Simulation summary

amorphous In-Ga-Zn-O (In:Ga:Zn = 1:4:1), In atom (neighbours O at 2.07, 2.12, 2.14, 2.14 and 2.14 Å; nearest metal Ga at 3.29 Å; 4.64 Å from the defect) at an O vacancy (charge +1; the missing O was bonded to 3 Ga; nearest metals Ga at 1.6 Å, Ga at 1.8 Å, Ga at 2.4 Å, Ga at 3.6 Å and Ga at 3.7 Å) by r²SCAN (remark: a learned potential made the glass; this form is never the stable one in HSE06) → s-orbital spin population in the atom's PAW sphere 0.002 electrons, p-electron spin moment of the atom within its PAW sphere 0.002 electrons, local d spin magnetization in the PAW sphere 0.001 electrons
dissociative electron capture by gaseous MoCl2Br2 to give MoCl2Br + Br⁻ by CCSD(T)//ωB97X-D3(BJ) (remark: not checked against measurements; some of this molecule's thresholds have a large triples correction) → thermodynamic threshold energy at 0 K -0.49 eV
cubic Au (gold) (#225), tensile axis ∥ [100], all other σij = 0 by r²SCAN → lateral strain ε_lat parallel to [010] at 1% axial extension -0.5 %, lateral strain ε_lat parallel to [010] at 2.5% axial extension -1.1 %, lateral strain ε_lat parallel to [010] at 5% axial extension -2.1 %, lateral strain ε_lat parallel to [010] at 7.5% axial extension -3.0 %
hydrolytic cleavage of the gallium–phosphorus bond of the GaP model compound GaCl2(H2O)-PH2 by H2O in an aqueous medium, 3 extra explicit H2O, pure water, hydrolysis reaction by ωB97M-V/SMD//B3LYP-D4 (remark: this method missed its lab check; in ωB97M-V/SMD it lies below a neighboring minimum, so is no barrier from that side; includes the metal's uptake of water; the metal may hold too few waters) → Gibbs energy of the Ga–P cleavage transition state (TS2) at 25 °C measured from the reactants at infinite separation 11.6 kJ mol⁻¹
Rh(111) with adsorbed CH3C(CH2)OH by optB88-vdW//rev-vdW-DF2 (remark: the same calculation in rev-vdW-DF2 missed its lab check on binding energies) → free energy of adsorption with harmonic vibrational contributions at 200 °C and 10 Pa 0.01 eV, free energy of adsorption with harmonic vibrational contributions at 300 °C and 10 Pa 0.28 eV, free energy of adsorption with harmonic vibrational contributions at 400 °C and 10 Pa 0.56 eV
adsorbate-free (111) surface of CoSi2 with Si/Co/Si as its top three atomic layers, surface Si atom (bonded to H, 3 Co and Si; level with the adsorbate-free surface's top heavy atom) beside reacted H2 (split into 2 × H (on Co and Si)), 0.91 nm⁻² coverage by PBEsol ΔSCF on r2SCAN+rVV10 geometries (remark: its lab check passed, but had no case like this; other products may be lower) → silicon 2p3/2 electron binding energy below the Fermi level after calibration against a single experimental peak 99.12 eV, EB(Si 2p3/2) − EB(substrate Si 2p3/2) -0.45 eV
amorphous Al3Li, melt-quenched by r2SCAN on PBEsol geometries (remark: a learned potential made the glass) → approximate relative weight of Al states in the projected DOS at EF 84 %, approximate relative weight of Li states in the projected DOS at EF 16 %
HfZrO4 (Cmmm), interstitial N by HSE (remark: a lower state may be missing; a charge may not be stable; the host's gap may be too narrow; this method missed its lab check) → transition level ε(+1/+2) measured from the VBM 1.87 eV, transition level ε(+1/+2) measured down from the CBM 3.45 eV, transition level ε(0/+1) measured from the VBM 1.91 eV, transition level ε(0/+1) measured down from the CBM 3.41 eV, transition level ε(-1/0) measured from the VBM 2.13 eV, transition level ε(-1/0) measured down from the CBM 3.19 eV
Ta on Mo's site beside an adatom of H in free-standing monolayer 2H-MoSe2 by HSE (remark: the same atoms are lower as another defect; such sites, shapes and spins missed their lab check) → N_↑ − N_↓ (q = 0) 0.0 Bohr magnetons, minimum Ta–H distance for defect charge 0 1.91 Å, Bader partial charge on the Ta atom, cell charge 0 1.61 e, minimum H–Se distance for defect charge 0 1.65 Å, Bader partial charge on the H atom, cell charge 0 -0.08 e, N_↑ − N_↓ (q = -1) 1 Bohr magnetons
the aqueous cleavage of the Si-O bond of SiF3-OSiH3 (a cluster model of SiO2) by HF, 3 further explicit waters, etchant at 1 mol/L, associative path by r2SCAN-D4/SMD//B3LYP-D4 (remark: this method missed its lab check) → free energy of the pre-reaction complex with respect to the isolated reactants at 25 °C 19.2 kJ mol⁻¹, first transition-state Gibbs energy referenced to infinitely separated reactants (silicon–fluorine bond formation and 2 hydrogen transfers, 25 °C) 26.2 kJ mol⁻¹, Gibbs free energy of the first intermediate (adduct) relative to the separated reactants at 25 °C -7.0 kJ mol⁻¹, free energy of the Si–O bond-forming/H-transfer transition state TS2 at 25 °C relative to the reactants at infinite separation 15.2 kJ mol⁻¹, G_rel of intermediate 2 (adduct, 25 °C, reference: reactants at infinite separation) 4.6 kJ mol⁻¹, Gibbs free energy of the third intermediate (adduct) relative to the separated reactants at 25 °C -1.5 kJ mol⁻¹
gas-phase ion-pair formation e⁻ + RhCp(PF3) → Rh(PF3)⁺ + Cp⁻ + e⁻ by B2GP-PLYP-D3(BJ)//ωB97X-D3(BJ) (remark: not checked against measurements; a ground state's spin is unsure) → thermodynamic threshold energy at 0 K 9.25 eV
anatase titania (#141), Al dopant on a Ti site by r2SCAN with HSE06 band edges (remark: a charge may not be stable; the carriers may be the host's own; the host's gap is unsure; the carriers probably lie mostly on the host's atoms; this method missed its lab check) → transition level ε(+2/+3) measured from the VBM 0.25 eV, transition level ε(+2/+3) measured down from the CBM 3.38 eV
dissociation of gas-phase SiHCl⁺ into SiCl⁺ and H by ωB97M-V//ωB97X-D3(BJ) (remark: not checked against measurements) → fragmentation energy at 0 K 1.13 eV
a free-standing (01-12) film of 8 cation layers cut from α (corundum, R-3c) Al2O3, indexed on a 4.8 × 4.8 × 13.0 Å cell, with 1 × (O added as a peroxide) on each face per 24 Å² cell by r2SCAN+rVV10 (remark: the same calculation in HSE06 missed its lab check; the k-mesh can miss a band edge) → ionisation energy I from bulk Ev (mean of top and bottom faces) 8.76 eV
amorphous Si3N4 surface with 4.3 NH2 nm⁻² and 4.3 NH nm⁻², MoOF4 adsorbed on a full inhibitor layer of acetylacetone (enol) (bound by Hacac + NH2* → C5H7O2* + NH3; 3.4 per nm²), less one molecule per cell,, surface cell area 1.16 nm² by HSE06-D3(BJ)//r2SCAN+rVV10 (remark: not checked against measurements; one patch of a glass that a learned potential made; the slab has a lower form) → energy change on adsorption of the intact molecule (negative if bound) -1.14 eV
one Rh atom on free-standing monolayer h-BN with a six-atom hole (one ring) by r2SCAN+rVV10 (remark: this method missed its lab check) → Eb at the lowest-energy site, relative to the free atom (positive = bound) 6.23 eV, adsorption energy at the most stable site relative to bulk Rh, negative if more stable than the bulk -0.44 eV, relative energy of the deepest site (zero: adatom on pristine sheet) -5.23 eV